DFT results

- LaY5Sb6 (C2/m), +3% shear strain between [100] and [010]: AM05 density of states N(E) averaged over approximately E_F ± 0.4 eV 0.174 states/eV per atom
- rhombohedral Ta-Co-Ag compound Ta4Co7Ag (R-3m, rhombohedral), -3% strain along [1-100], no Poisson relaxation: PBEsol density of states N(E) averaged over approximately E_F ± 0.4 eV 1.333 states/eV per atom, largest on-site spin moment 0.000 μ_B, total energy per atom referenced to zero strain 16.54 meV per atom, σ (uniaxial, tension positive) -14.40 GPa
- tetragonal magnesium cobalt oxide MgCoO2 (P4/mmm, tetragonal): rev-vdW-DF2 (remark: not the ground state) density of states N(E) averaged over approximately E_F ± 0.4 eV 0.799 states/eV per atom, spin polarization near E_F -58.25 %, largest on-site spin moment 1.981 μ_B
- TiMo3S2Se4Te2 (P3m1): PBEsol density of states N(E) averaged over approximately E_F ± 0.4 eV 0.327 states/eV per atom
- GePb8C3 (P3m1), +1% biaxial strain in the (0001) plane: LDA density of states N(E) averaged over approximately E_F ± 0.4 eV 0.421 states/eV per atom
- CoNi3Au2Sn8 (Pm): r²SCAN density of states N(E) averaged over approximately E_F ± 0.4 eV 0.353 states/eV per atom
- VMoNi4 (Pmmn): LDA density of states N(E) averaged over approximately E_F ± 0.4 eV 0.745 states/eV per atom
- monoclinic ordered Si0.5Ge0.5 (Cm, monoclinic), using the SiSn cell parameters: PBEsol density of states N(E) averaged over approximately E_F ± 0.4 eV 0.080 states/eV per atom